Simulation summary

When LaPd4Se2 in P42/mnm, No. 136 is calculated with DFT-PBEsol, the density of states within about 0.4 eV of the Fermi level is 0.490 states/eV per atom.
We ran HISS on a neutral N_{i} center in TaPt9Ga2 in P4/mmm, No. 123 (supercell of 24 atoms) and found that its density of states within about 0.4 eV of the Fermi level is 0.325 states/eV per atom.
When a Cd_{V} center in TiAl3-type VPt3 (1/8 substitution) is calculated with HISS, the density of states within about 0.4 eV of the Fermi level is 0.523 states/eV per atom, the spin polarisation near the Fermi level is 29.07 %, the net spin moment of the cell is 8.875 μB and the largest spin moment on one atom is 2.009 μB.
We ran AM05 on a neutral V_{Co} center (site 2 of 4) in Sc3ZrCo8 in R3m, No. 160 (supercell of 36 atoms) (remark: doubtful: the cells may be in different spin or electronic states, so their differences needn't come from the stated change) and found that its density of states within about 0.4 eV of the Fermi level is 1.301 states/eV per atom.
We ran SOGGA on a Mn_{Ti} center in A15 Ti3Au (1/24 substitution) and found that its density of states within about 0.4 eV of the Fermi level is 1.062 states/eV per atom, its spin polarisation near the Fermi level is 1.24 %, its net spin moment of the cell is 0.822 μB and its largest spin moment on one atom is 2.357 μB.
When WP2 in C2/m, No. 12 is calculated with PBEsol+SOC, the density of states within about 0.4 eV of the Fermi level is 0.320 states/eV per atom.
When As substituting for P in Zr5Sn3P in P63/mcm (1 in 4) is calculated with DFT-r2SCAN, the density of states within about 0.4 eV of the Fermi level is 0.484 states/eV per atom.
We ran DFT-HSE06 on Sc2CoAl8 in P4/mmm, No. 123 and found that its density of states within about 0.4 eV of the Fermi level is 0.257 states/eV per atom.